Calculated properties

Crystal	System	Method	Remark	Result
three-pulse thermal ALD process for CoSi2 with Co2(CO)8 first, SiH4 second and H2 third on Si-terminated CoSi2(111)	doses: 10 Pa for 2 s then 100 Pa for 10 s then 100 Pa for 10 s, with 5 s purges	a mean-field microkinetic model on RPBE//rev-vdW-DF2 (worse than guessing on published processes)	this model missed its lab check; growth from the precursor alone may be false; the model has no sink for the precursor's carbon, so any that stays limits growth; unlimited, CVD-like growth from an endless supply of gas; the amount may depend on the film's assumed reach	net growth per cycle of cobalt at a deposition temperature of 400 °C 22 atoms/nm²; net growth per cycle of silicon at a deposition temperature of 400 °C 44 atoms/nm²
CoH(PF3)4/H2O thermal ALD process for Co on Co(0001)	doses: 10 Pa for 2 s then 100 Pa for 10 s, with 5 s purges	a mean-field microkinetic model on r2SCAN+rVV10//rev-vdW-DF2 (worse than guessing on published processes)	this model missed its lab check; unlimited, CVD-like growth from an endless supply of gas, with solid Co3O4 favoured; not yet steady	net growth per cycle of cobalt at a deposition temperature of 300 °C 0.79 atoms/nm²; net growth per cycle of cobalt at a deposition temperature of 400 °C 1.5 atoms/nm²